DFT results

Pd2TeCl2 (C2/c) by r2SCAN+rVV10 => lowest zone-center optical phonon frequency 49 1/cm, ω_max(Γ) with LO–TO splitting 325 1/cm
Tl4ZrS4 (P-1) by r2SCAN+rVV10 => lowest zone-center optical phonon frequency 21 1/cm, ω_max(Γ) with LO–TO splitting 322 1/cm, polar coupling factor 1/ε(∞) − 1/ε(0) 0.0723
KAsF6 (P312) by r2SCAN+rVV10 => lowest zone-center optical phonon frequency -24 1/cm, ω_max(Γ) with LO–TO splitting 744 1/cm
NaLi2Al3F12 (C2/c) by r2SCAN+rVV10 => lowest zone-center optical phonon frequency 13 1/cm, ω_max(Γ) with LO–TO splitting 771 1/cm
LiCaScN2 (P3m1) by r2SCAN+rVV10 => lowest zone-center optical phonon frequency 175 1/cm, ω_max(Γ) with LO–TO splitting 712 1/cm, average frequency of the IR-active modes 303 1/cm
Bi4Re2O13 (P2_1) by r2SCAN+rVV10 => lowest zone-center optical phonon frequency 27 1/cm, ω_max(Γ) with LO–TO splitting 992 1/cm, smallest principal static dielectric constant 11.99
SrB6O10 (P31) by r2SCAN+rVV10 => lowest zone-center optical phonon frequency 46 1/cm, ω_max(Γ) with LO–TO splitting 1510 1/cm
CsScS2 (P6_3/mmc) by r2SCAN+rVV10 => lowest zone-center optical phonon frequency 51 1/cm, ω_max(Γ) with LO–TO splitting 369 1/cm